First-principles data

According to SOGGA11, substitutional niobium on the aluminum site in AlAs (aluminum arsenide) (1 in 27) has a net spin moment of the cell of 1.991 μB and a largest spin moment on one atom of 0.939 μB.
According to BLYP, Ni substituting for Au in RbKAuSb (Amm2) (1 in 8) has a net spin moment of the cell of 1 μB and a largest spin moment on one atom of 0.660 μB.
At the HSE06 level, substitutional bromine on the oxygen site (2-fold site) in MgV2O6 (magnesium metavanadate) (C2/m) (1 in 36) shows a net spin moment of the cell of 1 μB and a largest spin moment on one atom of 0.749 μB.
At the HSE06 level, a neutral barium monovacancy (site 1 of 3) in Ba4SeTe3 (Pmmm) (32-atom cell) (remark: doubtful) shows a net spin moment of the cell of 2 μB.
At the HLE17 level, Pb substituting for Ag in AgNCO (P21/m) (1 in 8) shows a net spin moment of the cell of 1 μB and a largest spin moment on one atom of 0.295 μB.
According to r²SCAN, neutral interstitial argon in NaCuZr2F11 (P-1) (30-atom cell) has a net spin moment of the cell of 2 μB and a largest spin moment on one atom of 0.812 μB.
According to HSE06+D3(BJ), substitutional phosphorus on the sulfur site (next to 1 Pd and 2 Sn) in PdSnS4 (C2/m) (1 in 36) (remark: doubtful) has a net spin moment of the cell of 1 μB.
According to PBEsol, a neutral barium monovacancy (3-fold site) in Ba4N2HBr (R-3m) (32-atom cell) has a net spin moment of the cell of 2 μB and a largest spin moment on one atom of 0.475 μB.
According to r²SCAN, substitutional indium on the tantalum site in LiNbO3-type lithium tantalate (1 in 8) has a net spin moment of the cell of 2 μB and a largest spin moment on one atom of 0.506 μB.
At the PBEsol level, substitutional carbon on the nitrogen site (site 2 of 3) in In4N3P (Pm) (1 in 12) (remark: doubtful) shows a net spin moment of the cell of 0.157 μB and a largest spin moment on one atom of 0.023 μB.
At the PBEsol level, substitutional niobium on the silicon site in cubic perovskite strontium metasilicate (1 in 8) shows a net spin moment of the cell of 1 μB and a largest spin moment on one atom of 0.502 μB.
According to r²SCAN, a neutral phosphorus monovacancy (site 3 of 4) in Al2PAs (P1) (32-atom cell) (remark: doubtful: the moment doesn't fit the electron count, so bands are partly filled on this k-mesh) has a net spin moment of the cell of 0.779 μB and a largest spin moment on one atom of 0.060 μB.